compound  space group  system  functional  remark  result
Al2B2Ru3  Cmmm  (100) face, 7.6 Å slab  vdW-DF3-opt2  -  work function 4.69 eV
Ge3Hf2SiTa6  C2  -  r²SCAN-L  -  density of states within about 0.4 eV of the Fermi level 0.557 states/eV per atom
Ga3In3S2Te4  Cm  -  MS-PBEl  -  mean electron mass 0.34 electron masses
α-cristobalite germanium(IV) oxide  -  neutral missing germanium atom, in the germanium-rich limit, using a cell of 24 atoms  GGA-PBEsol  -  defect formation energy 11.43 eV
AlMg2NaS4  I-42m  -  HSE  -  mean electron mass 0.28 electron masses
InSc2Se  R-3m  (11-20) face, 3.6 Å slab  r²SCAN  -  surface energy 1.06 J/m²
stannite Cu2HgSiTe4  I-42m  Re substituting for Hg, 1 in 5  r²SCAN  -  lattice constant a 6.093 Å; lattice constant c 11.95 Å; mean distance from the doped site to its 4 nearest neighbours 2.584 Å; change in volume per atom -0.961 %
Al4IrSi2Y  P4/mmm  aluminum-site iron, 1-in-16 replacement  GGA-PBEsol  -  substitution energy 0.21 eV
Ga2Pd9Ta  P4/mmm  neutral palladium-on-tantalum antisite defect, 48-atom host supercell  GGA-PBEsol  -  density of states within about 0.4 eV of the Fermi level 0.656 states/eV per atom
ReS2Se6W3  Pm  neutral missing selenium atom (site 1 of 6), 24-atom host supercell, chemical potentials taken from the elemental phases  optB88-vdW  doubtful: it includes the strain energy of another functional's geometry  defect formation energy 2.67 eV
AuLaN  P4/nmm  (100) face, 7.3 Å slab  HSE  -  calculated band gap 0.00 eV
STeW  Pmma  isolated sheet, N = 2 layers  rVV10  -  electron affinity 4.00 eV